Formula; Space group; Case; Method; Result; lab value
RbErTe4; P4/nbm; -; DFT (r2SCAN); "calculated density 5.95 g/cm^3; energy relative to the most stable decomposition products 5 meV atom⁻¹"; -
Co5Al6; P-3m1; -; DFT (r2SCAN); "calculated density 5.62 g/cm^3; energy relative to the most stable decomposition products 65 meV atom⁻¹; cohesive energy per atom 4.55 eV per atom; density of states at the Fermi level 0.45 per eV per atom"; -
Ta6Cr3Co3C2; Imm2; -; DFT (r2SCAN); "calculated density 12.91 g/cm^3; energy relative to the most stable decomposition products 75 meV atom⁻¹; cohesive energy per atom 6.54 eV per atom; density of states at the Fermi level 0.72 per eV per atom"; -
Mg2Cd3S5; I-4m2; -; r2SCAN+rVV10; "calculated density 3.79 g/cm^3; energy relative to the most stable decomposition products 25 meV atom⁻¹; cohesive energy per atom 3.42 eV per atom"; -
In3GaO6; R-3; -; DFT (r2SCAN); "calculated density 6.93 g/cm^3; energy relative to the most stable decomposition products 19 meV atom⁻¹; cohesive energy per atom 4.57 eV per atom"; -
strontium azide; Fddd; -; DFT (r2SCAN); "calculated density 2.73 g/cm^3; energy relative to the most stable decomposition products 60 meV atom⁻¹; cohesive energy per atom 4.59 eV per atom"; density 2.73 g/cm³
Cd8Sn8Sb4As12Br; P2; nonmagnetic calculation; r2SCAN+rVV10; "calculated density 5.66 g/cm^3; cohesive energy per atom 2.74 eV per atom; density of states at the Fermi level 0.052 per eV per atom"; -
AgHg2InSe4; I-4; -; r2SCAN+rVV10; "calculated density 6.90 g/cm^3; energy relative to the most stable decomposition products 15 meV atom⁻¹; cohesive energy per atom 2.62 eV per atom"; -
Nb3Te2; I4/mmm; -; r2SCAN+rVV10; "calculated density 7.86 g/cm^3; cohesive energy per atom 5.48 eV per atom; density of states at the Fermi level 0.509 per eV per atom"; -
Cu2Cd2In; P-3m1; -; DFT (r2SCAN); "calculated density 8.48 g/cm^3; energy relative to the most stable decomposition products 22 meV atom⁻¹; cohesive energy per atom 2.48 eV per atom; density of states at the Fermi level 0.24 per eV per atom"; -
zirconium carbosulfide MAX phase; -; -; DFT (r2SCAN); "calculated density 6.06 g/cm^3; energy relative to the most stable decomposition products -55 meV atom⁻¹; cohesive energy per atom 7.04 eV per atom; density of states at the Fermi level 0.17 per eV per atom"; density 6.2 g/cm³ (theoretical density from lattice parameters)
Gd4Ni2Si2Bi; Pnma; -; DFT (r2SCAN); "calculated density 8.35 g/cm^3; energy relative to the most stable decomposition products -34 meV atom⁻¹; cohesive energy per atom 4.94 eV per atom; density of states at the Fermi level 0.48 per eV per atom"; -
Ca2Au6Sb; P-3; -; DFT (r2SCAN); "calculated density 11.84 g/cm^3; energy relative to the most stable decomposition products 35 meV atom⁻¹; cohesive energy per atom 3.60 eV per atom; density of states at the Fermi level 0.36 per eV per atom"; -
MnP-type platinum monogermanide; Pnma; -; DFT (r2SCAN); "calculated density 13.53 g/cm^3; energy relative to the most stable decomposition products -32 meV atom⁻¹; cohesive energy per atom 5.24 eV per atom; density of states at the Fermi level 0.24 per eV per atom"; -
Y7V8SbO32; I-4; -; r2SCANh; "calculated density 4.90 g/cm^3; energy relative to the most stable decomposition products 49 meV atom⁻¹"; -
GdFeO3-type YVO3; -; -; r2SCAN+U; calculated density 5.56 g/cm^3; -
CuHg2GaTe4; I-42m; -; DFT (r2SCAN); "calculated density 6.96 g/cm^3; energy relative to the most stable decomposition products 15 meV atom⁻¹; cohesive energy per atom 2.35 eV per atom"; -
Co3Ni; P63/mmc; -; DFT (r2SCAN); "calculated density 9.22 g/cm^3; energy relative to the most stable decomposition products -6 meV atom⁻¹; cohesive energy per atom 4.73 eV per atom; density of states at the Fermi level 0.50 per eV per atom"; -
ScAu4; I4/m; -; MS2; "calculated density 16.04 g/cm^3; density of states at the Fermi level 0.28 per eV per atom"; -
Lu2AuZn; Fm-3m; -; DFT (r2SCAN); "calculated density 11.99 g/cm^3; energy relative to the most stable decomposition products 8 meV atom⁻¹; density of states at the Fermi level 0.55 per eV per atom"; -
benitoite-type BaSnSi3O9; -; -; DFT (LDA); "calculated density 4.24 g/cm^3; energy relative to the most stable decomposition products -8 meV atom⁻¹"; -
Sr5Bi2O2; Ima2; -; DFT (r2SCAN); "calculated density 5.39 g/cm^3; energy relative to the most stable decomposition products 60 meV atom⁻¹; cohesive energy per atom 4.07 eV per atom"; -
ScB3O6; C2; -; DFT (r2SCAN); "calculated density 2.51 g/cm^3; energy relative to the most stable decomposition products 40 meV atom⁻¹; cohesive energy per atom 6.81 eV per atom"; -
lead manganese tungstate; Fm-3m; -; r2SCAN+U; "calculated density 9.36 g/cm^3; energy relative to the most stable decomposition products 44 meV atom⁻¹"; -